The (0 1 3) face of H1 Hf2 Re1 (Immm) was studied in r²SCAN+rVV10 (remark: perhaps lowered by a distortion), where its surface formation energy equals 1.97 J/m2. Within r²SCAN+rVV10, the (10-11) face of As3 Cd3 Ge1 Hg3 Se12 Tl1 (R3) is found to have a surface formation energy of 0.43 J/m2. The (0001) surface of K4Pt3S5 (P63/mcm) was studied in r2SCAN (remark: may be polar), where its surface formation energy equals 0.23 J/m2. The (10-13) face of Be1 Si1 Sr1 (P6$_3$/mmc) was studied in r2SCAN, where its surface formation energy equals 1.07 J/m2. Within r²SCAN+rVV10, the (11-20) face of Sb2 Sn1 Te1 (R3m) is found to have a surface formation energy of 0.60 J/m2. The (10-13) face of Al4 Mg2 Mn2 Mo3 O16 (P6$_3$mc) was studied in r2SCAN (remark: may be polar), where its surface formation energy equals 1.46 J/m2. Within r2SCAN, the (11-23) surface of KBaBi (P63/mmc) is found to have a surface formation energy of 0.41 J/m2. The (1 0 0) face of Ni3 O8 Zn2 (C2/m) (no spin) was studied in r²SCAN+U, where its surface formation energy equals 0.65 J/m2. The (10-10) face of Pd2 Pt1 (P-3m1) was studied in r²SCAN+rVV10, where its surface formation energy equals 2.21 J/m2. Within r2SCAN, the (311) surface of TiRe2Al (Fm-3m) is found to have a surface formation energy of 2.10 J/m2. Within r²SCAN+rVV10, the (1 0 1) face of Cd1 Hf1 N2 (I-42d) (remark: may be polar) is found to have a surface formation energy of 2.12 J/m2. Within r2SCAN, the (010) surface of ScAl3O6 (Cm) is found to have a surface formation energy of 2.01 J/m2. Within r²SCAN+rVV10, the (1 1 0) face of Cs2 F6 K1 Tl1 (Fm-3m) is found to have a surface formation energy of 0.41 J/m2. The (1 0 3) face of F7 P1 Si1 (Pmn2$_1$) was studied in r²SCAN+rVV10, where its surface formation energy equals 0.10 J/m2. The (1 0 0) face of rock-salt InN was studied in r2SCAN, where its surface formation energy equals 1.00 J/m2. Within r2SCAN, the (3 1 0) face of N3 O1 Zr4 (Pm-3m) is found to have a surface formation energy of 1.92 J/m2. Within r²SCAN+rVV10, the (0001) surface of Co2GaRh3S8 (R-3m) (remark: may be polar) is found to have a surface formation energy of 1.07 J/m2. Within r2SCAN, the (11-26) face of O6 Rb2 Te1 W1 (R3m) (remark: perhaps lowered by a distortion) is found to have a surface formation energy of 0.30 J/m2. Within r2SCAN, the (10-13) surface of ZrNbN2 (P63/mmc) is found to have a surface formation energy of 1.64 J/m2. The (310) surface of Mg3GaN (Pm-3m) was studied in r2SCAN, where its surface formation energy equals 1.12 J/m2. The (120) surface of TlPbZrTaO6 (Pmn21) was studied in r2SCAN, where its surface formation energy equals 0.87 J/m2. The (1 0 2) face of Be2 Co1 Ni1 (P4/mmm) (no spin) was studied in r2SCAN, where its surface formation energy equals 3.28 J/m2. Within r2SCAN, the (2 3 1) face of Ca2 Cl2 O1 (Ibam) is found to have a surface formation energy of 0.51 J/m2. The (1 0 -2) face of Hf1 Se3 (P2$_1$/m) was studied in r²SCAN+rVV10, where its surface formation energy equals 0.37 J/m2. The (1 1 0) face of B12 Pa1 (Fm-3m) was studied in r2SCAN, where its surface formation energy equals 3.12 J/m2. Within r2SCAN, the (0001) face of Hf1 S3 Sr1 (R-3) is found to have a surface formation energy of 0.47 J/m2. The (0 1 1) face of O6 Pb1 Sn2 (P2$_1$/c) was studied in r2SCAN, where its surface formation energy equals 1.20 J/m2. The (2-1-16) face of Ca1 Co2 Ni1 O6 (R-3) (no spin) was studied in r²SCAN+rVV10, where its surface formation energy equals 1.47 J/m2. The (121) surface of YAlSe2S (Pnma) was studied in r²SCAN+rVV10, where its surface formation energy equals 0.73 J/m2. Within r2SCAN, the (1 0 -1) face of Cu2 Hf1 Se3 (C2/m) is found to have a surface formation energy of 0.32 J/m2. Within r2SCAN, the (210) surface of RbKBi2O6 (Fm-3m) is found to have a surface formation energy of 0.88 J/m2. Within r2SCAN, the (01-11) face of Ba2 Ge3 O8 (P-3) is found to have a surface formation energy of 0.53 J/m2.